Computed values

Task: estimate the MACE-MPA-0 (machine-learned potential) result for Cd3SbBr2Cl (Pm).
Answer: volume 39.6 Å³/atom

Task: estimate the PET-MAD-S 1.6 (machine-learned potential) result for ordered Ti0.25Hf0.25Zr0.5 (Cmmm).
Answer: volume 21.9 Å³/atom

Q: What does HISS+SOC give for In3AgSb2Te2 (P-4m2) (+2% biaxial strain in the (001) plane)?
A: The volume is 34.6 Å³/atom.

Task: estimate the DFT-PBEsol result for Hg2Zn2SeTe3 (P3m1).
Answer: volume 29.8 Å³/atom

Task: estimate the DFT-PBEsol result for Pt2SrBaGe6 (Amm2).
Answer: volume 20.7 Å³/atom

Q: What does HSE12 give for RhCuW2 (Pmm2)?
A: The volume is 14.1 Å³/atom.

Task: estimate the DFT (r2SCAN) result for NbWMoC3 (Amm2).
Answer: volume 10.8 Å³/atom

Q: What does DFT (r2SCAN) give for TiRh2Ge2 (Fmmm)?
A: The volume is 15.9 Å³/atom.